isolated Ni atom on defective free-standing ML 1H-MoTe2 (one V_Te, upper Te sublayer), where it lands from below
functional: r²SCAN+rVV10
Bader charge of Ni: -0.27 e
Hirshfeld moment of Ni: 0.00 μB
net spin moment: 0 μB
shortest Ni-Mo distance: 2.35 Å
shortest Ni-Te distance: 2.47 Å

hydroxylated anatase TiO2(001) surface (4.7 terminal OH/nm²), O atom (in C9H21O3Ti; bonded to C and Ti; accepting an H bond from O; one of 3 alike) of the adsorbed product of the step O-H* + Ti(OiPr)4 → O-Ti(OiPr)3* + iPrOH, coverage 0.78 per nm²
functional: r²SCAN on r²SCAN+rVV10 geometries
remark: the real surface's full reconstruction is left out; the product may have lower forms
Bader charge of O (ground state): -1.17 e
Bader charge of O (with the core hole, counting its charge): -0.71 e
adsorbate's gain of Bader electrons with the core hole (which overstates the charge transfer): 0.19
range of the initial-state O 1s shifts over the like atoms (highest less lowest): 0.24 eV

α-quartz SiO2 [P3221], C on O's site next to Mg on Si's site, charge +1, C1 symmetry, local vibrational mode: the only one, mainly a stretch of O-C
functional: r2SCAN
remark: its lab check passed, but had no case like this; may lie within the host's longitudinal optical band
harmonic wavenumber: 1268 cm-1
harmonic wavenumber (72-site cell, one k-point): 1288 cm-1
harmonic wavenumber (¹³C in place of ¹²C at the defect's C): 1249 cm-1
harmonic wavenumber (¹⁸O in place of ¹⁶O at an O 1.35 Å from the defect's C): 1245 cm-1

H–Si(111) (one Si–H bond per surface Si), band of the Si-H stretch of SiH bonded to three Si (the higher in wavenumber of 2 such; 2 modes per cell) at the reacting site after the step Si-H* + Hf(NEtMe)4 → Si-Hf(NEtMe)3* + HNEtMe, 1.2 nm² cell
functional: PBEsol
remark: not checked against measurements; the product may have lower forms
infrared intensity (per cell, field normal to the surface): 15 km/mol

the gas-phase dissociation P(NH2)3 → P(NH2)2 + NH2
functional: PBE0-D3(BJ)//ωB97X-D3(BJ)
remark: not checked against measurements
bond dissociation energy at 0 K: 3.38 eV

the reaction SiClN(CH3)2* → N(CH3)2* + SiCl* on Si-terminated C54-TiSi2(111)
functional: harmonic transition-state theory on optB88-vdW//rev-vdW-DF2
remark: the same calculation in rev-vdW-DF2 missed its lab check on barriers; a lower minimum than the products' lies just after the saddle
log10 of the backward rate constant in s⁻¹ (300 °C, per site at unit coverages): 9.6

HfZrO4 [Pc], point defect Cu_Hf, polar orthorhombic phase, Hf and Zr in alternate (001) planes, charge +2, spin 3/2, about C1 symmetry, nucleus: Zr with 7 O at 2.02 to 2.27 Å, 4.8 Å from the atom with the most spin
functional: DD-PBE0 on HSE06 geometries
remark: hardly checked against measurements for such a metal; a lower, rearranged state exists; the isotropic part is numerically unsure by about 3 MHz; the isotropic part lacks core polarization
isotropic ⁹¹Zr hyperfine coupling a: 4.32 MHz

β-Si3N4(0001) surface terminated with 6.0 OH nm⁻² and 6.0 NH nm⁻², reaction O-H* + MoCl5 → O-MoCl4* + HCl at a full inhibitor layer of (dimethylamino)trimethylsilane (bound by SiMe3(NMe2) + H* → SiC3H9* + C2H7N; 2.0 per nm²), less one molecule per cell,, 1.50 nm² cell, gas at 10 Pa
functional: transition-state theory on rev-vdW-DF2//r²SCAN+rVV10
remark: not checked against measurements; from a constrained structure, not a true saddle; the slab has a lower form; with estimated vibrations
log10 of the net rate per site in s⁻¹, ignoring competing reactions (250 °C): 0.2
log10 of the net rate per site in s⁻¹, ignoring competing reactions (400 °C): 0.0
log10 of the net rate per site in s⁻¹, ignoring competing reactions (550 °C): -0.1

gas-phase reaction InMe2(OiPr) + HF → InMeF(OiPr) + CH4
functional: CCSD(T)//PBE0-D3(BJ)
remark: not checked against measurements; the barrier from the reactants' complex may be much higher
activation enthalpy at 298 K (one step, from separated reactants): 31.1 kJ/mol

amorphous In-Zn oxide (In:Zn = 1:1), O atom (neighbours Zn at 1.96 Å (which has 4 O), In at 2.07 Å (5 O), In at 2.12 Å (5 O); 2.57 Å from the defect) at interstitial H (charge -1; as H on metal; nearest metals Zn at 1.7 Å, In at 1.8 Å, Zn at 2.7 Å, Zn at 2.8 Å and Zn at 2.8 Å)
functional: r2SCAN
remark: such values missed their lab check; a learned potential made the glass; usually not the lowest form at this charge
quadrupole coupling C_Q of ¹⁷O: 5.97 MHz
field-gradient asymmetry η: 0.54

an adlayer of CO on Ni-terminated δ-Ni2Si(100) (axes b < a < c), 1.05 nm² cell
functional: rev-vdW-DF2
remark: the surface itself rearranges; a forced packing, past saturation
work function (13.4 per nm²): 5.78 eV
mean Bader charge per adsorbate (13.4 per nm²): -0.25 e
work function (14.3 per nm²): 5.85 eV
mean Bader charge per adsorbate (14.3 per nm²): -0.27 e

Ru(EtCp)2 adsorbed on Ru(10-11)
functional: rev-vdW-DF2
shortest bond from adsorbate C to surface Ru: 2.29 Å
longest C-C bond length within the adsorbate: 1.53 Å
longest Ru-C bond length within the adsorbate: 2.24 Å

interstitial C at the asymmetric 35.4° grain boundary (1 -4 1)/(-11 -4 5) (Σ27) in bcc Mo, site ranked 50 of 67 from the most stable by a learned potential, 0.79 solute atoms per nm²
functional: PBEsol
remark: not checked against measurements
segregation energy from its most stable site in bulk Mo (negative if bound): -0.35 eV

gaseous MoCl3(NEtMe), name: trichloro(ethylmethylamido)molybdenum
functional: B2GP-PLYP-D3(BJ)//ωB97X-D3(BJ)
remark: not checked against measurements
vertical electron affinity: 1.23 eV
adiabatic electron affinity: 1.97 eV
anion vertical detachment energy: 2.89 eV

tantalum at the coincidence-site-lattice interface between ruthenium (0001) and titanium (0001), most stable site, one solute atom per 1.01 nm², matched at 16:13 surface cells, rotated by 13.9°, Ti strained by 2.2% and 2.2%
functional: r2SCAN
remark: an idealized interface, with no sites tried inside the Ti
shortest Ta-Ru distance from the solute: 2.66 Å
Bader charge of the Ta solute: 1.41 e
Hirshfeld magnetic moment of the Ta solute: 0.00 μB
Voronoi volume of the Ta solute: 14.2 Å³

amorphous InGaZnO4, O atom (neighbours Zn at 1.92 Å (which has 4 O), In at 2.08 Å (5 O), In at 2.08 Å (5 O); 3.91 Å from the defect) at an O vacancy (charge 0; the missing O was bonded to 2 In and 2 Zn; nearest metals In at 1.4 Å, Zn at 1.8 Å, In at 2.4 Å, Zn at 2.8 Å and In at 3.8 Å)
functional: LAK ΔSCF on r²SCAN geometries
remark: not checked against measurements; a learned potential made the glass
core-level O 1s binding-energy shift (relative to its element's mean in the defect-free film): -0.68 eV

near-interface V_O, monoclinic HfO2(001) on amorphous SiO2, 2.5 Å into the monoclinic HfO2 from interface 1, total charge 0, reaction: among the atoms of the O vacancy + H2, a step that breaks Hf-H and forms Hf-H and Hf-H
functional: r²SCAN+rVV10
remark: one path at one site in one model; the path dips below its end; the products have a lower arrangement; not checked against measurements
energy of the final state relative to the neutral site alone and H2 in the gas: -0.86 eV

P on In's site near the interface of Al2O3 on In-terminated InP(001), 0.9 Å into the InP from interface 1, the upper cation-terminated (001) face of InP against Al2O3, at a site bonded to 3 O + 2 P
functional: HISS
remark: one site in one model; one charge is only metastable; a charge may be bound only by the small cell; the same calculation in HSE06 missed its lab check
transition level above valence band of InP (-1/-2): 1.85 eV

a free-standing (101) film of 3 cation layers cut from tetragonal (P42/nmc) ZrO2, indexed on a 3.6 × 3.6 × 5.2 Å cell, with 4 H2O taken up on each face per 45 Å² cell
functional: HSE06 on r²SCAN+rVV10 geometries
remark: not checked against measurements; sensitive to the arrangement of H; the k-mesh can miss a band edge
electron affinity (from the bulk band edge, mean of both faces): 0.92 eV

α-AlF3(01-12) with a single AlF3 ad-unit, reaction Al(C2H5)2* + F* → AlF(C2H5)2(g) at the added Al atom (originally bonded to 5 F), 1.92 nm² cell
functional: rev-vdW-DF2//r²SCAN+rVV10
remark: not checked against measurements; a state may be metastable
desorption energy of the etch product: 2.59 eV

O vacancy near the interface of Hf0.5Zr0.5O2/SiO2 on Si(001), 0.9 Å into the amorphous SiO2 from interface 2, the first interface of SiO2 with Hf0.5Zr0.5O2, total charge +1, reaction: H in the O vacancy → the vacancy + H on a nearby anion
functional: HISS
remark: one path at one site in one model; not checked against measurements
forward barrier: 3.12 eV
reverse barrier: 0.81 eV
reaction energy (final less initial state): 2.31 eV

F⁻-induced Si–C bond rupture in Si(OH)2F-CH2SiH3 (a molecular model of SiC or SiCO) in aqueous media, 3 further explicit waters, etchant at 1 mol/L, associative path
functional: ωB97M-V/C-PCM//B3LYP-D4
remark: this method missed its lab check; the change with temperature is unreliable
log10 of the Eyring rate per bond in s⁻¹ (80 °C, 1 mol/L of etchant): -8.5

wurtzite AlN with 27.1% Sc on the cation sublattice, (0001) film at +1% biaxial strain, one quasi-random Al35Sc13N48 cell
functional: PBEsol
remark: the same calculation in HSE06 missed its lab check
theoretical band gap (counting any defect levels): 3.18 eV

gas-phase dissociative electron attachment e⁻ + SbCl2(OEt) → SbCl(OEt) + Cl⁻
functional: CCSD(T)//ωB97X-D3(BJ)
remark: not checked against measurements
thermochemical threshold energy at 0 K: 0.05 eV

single helium atom on a pristine suspended single-layer 1H-WSe2 membrane, in its well within the opening
functional: RPBE-D3(0) on r²SCAN+rVV10 geometries
size of the largest atomic moment that opposes the main one (in its PAW sphere): 0.44 μB
size of the largest atomic moment (in its PAW sphere): 0.44 μB

aqueous-phase hydrolysis of the Si-N linkage by H3O⁺ in the Si(OH)3-NHSi(CH3)3 cluster representing SiCN, 3 further explicit waters, etchant at 1 mol/L, associative path
functional: LC-ωPBE-D3(BJ)/SMD//B3LYP-D4
remark: this method missed its lab check; the vibrations don't confirm a saddle
Gibbs energy of the first transition state relative to the separated reactants (Si-O forms, 25 °C): 26.8 kJ/mol

amorphous In-Ga oxide (In:Ga = 1:1), Ga atom (neighbours O at 1.82, 1.89 and 1.93 Å; H at 1.56 Å; nearest metal Ga at 2.88 Å; 1.56 Å from the defect) at an O vacancy holding one H (charge +1; as H on metal; the missing O was bonded to 2 In and 2 Ga; nearest metals In at 2.2 Å, Ga at 2.4 Å, Ga at 2.4 Å, In at 2.8 Å and Ga at 3.4 Å)
functional: HSE06 ΔSCF on r²SCAN geometries
remark: not checked against measurements; a learned potential made the glass; without the cell's charged background, about 0.2 eV higher per unit of positive charge
core-level Ga 2p binding-energy shift (relative to its element's mean in the defect-free film): -0.15 eV

short-circuited Mo(110)/Pca2_1-Hf0.5Zr0.5O2(001)/Mo(110) heterostructure, 8 cation planes thick, ordered alloy, bcc Mo strained to fit the film, abrupt single-domain model, polarization counted from cubic fluorite, with 1/2 F added for each outermost cation at its top interface, at the top electrode
functional: PBEsol on r²SCAN+rVV10 geometries
remark: the same calculation in r2SCAN+rVV10 missed its lab check; includes any change in the interface's bonding
change in the electron barrier on polarization switching (pointing away from the electrode minus toward it): -0.32 eV

AlN (wurtzite), Zn content 33.3% and Ta content 16.7% of cation sites, stress-free, one quasi-random Al24Zn16Ta8N48 cell, single domain
functional: r2SCAN
remark: not checked against measurements; linear only in small strains
piezoelectric constant e33: 2.43 C/m²
piezoelectric constant e31: -0.34 C/m²
piezoelectric constant e15: -0.17 C/m²
piezoelectric constant e31,f of a clamped film: -1.54 C/m²

tetragonal SrTiO3, point defect Mg_Ti, charge -2
functional: r2SCAN
Bader charge of O (mean over 6 atoms 2.0 Å from the defect's centre): -1.33 e
Bader charge of Sr (mean over 3 atoms 3.3 Å from the defect's centre): 1.62 e
Bader charge of Sr (mean over 5 atoms 3.4 Å from the defect's centre): 1.62 e
Bader charge of Ti (one atom 3.8 Å from the defect's centre): 2.27 e
Bader charge of Ti (mean over 2 atoms 3.9 Å from the defect's centre): 2.27 e

gaseous Ru(dmae)3, dmae: 2-dimethylaminoethoxo
functional: ωB97M-V//PBE0-D3(BJ)
ground-state spin multiplicity: 2

the Σ35 (513)[11-2] symmetric tilt grain boundary in CsCl-type IrAl
functional: r2SCAN
radius of the largest interstitial hole, to the nearest nucleus: 2.19 Å